First-principles data

| Crystal | Space group | Method | Remark | E_form [eV per atom] |
|---|---|---|---|---|
| Hf3Si3N8 | R3 | RPBE | doubtful: it includes the strain energy of another functional's geometry | -0.88 |
| L11 NiCu | R-3m | PBEsol | - | 0.01 |
| tetragonal Ca2CdSnCl8 | P4mm | PBE+D3(BJ) | - | -1.67 |
| monoclinic SnGe2Si3N8 | Pm | PBEsol | doubtful: two programs disagree under PBEsol | -0.54 |